Calculated properties

We ran r²SCAN on BeCs₂O₂ in #14 and found that its m*_h,b is 3.2 m_e, its hole effective mass at 14 degrees from the direction perpendicular to the bc plane is 17 m_e and its hole effective mass m_h* at 14° from [001] is 26 m_e.